formula; symmetry; case; method; remark; isotropic ¹⁷O hyperfine constant A_iso [MHz]; axial component of the ¹⁷O hyperfine tensor, (A∥ − A_iso)/2 [MHz]; ¹⁷O nuclear quadrupole coupling e²Qq/h [MHz]; spin-up minus spin-down electron count in the atom's Voronoi cell [electrons]
monoclinic HfO2; P21/c; Tc on Hf's site, charge +1, spin 1, about C1 symmetry, nucleus: O with 1 Tc at 2.13 Å, 3 Hf at 2.19 to 2.27 Å and 2 O at 2.42 to 2.44 Å, 2.13 Å from the atom with the most spin; DD-PBE0 on HSE06 geometries; -; 1.89; 3.31; -4.29; -0.002
m-ZrO2; -; Hf–Ga defect pair (Hf_Zr–Ga_Zr), charge 0, spin 1/2, about C1 symmetry, nucleus: O with 1 Ga at 1.91 Å and 2 Zr at 2.03 to 2.15 Å, 2.74 Å from the atom with the most spin; PBEsol on HSE06 geometries; a lower, rearranged state exists; -3.64; -8.36; -1.84; 0.052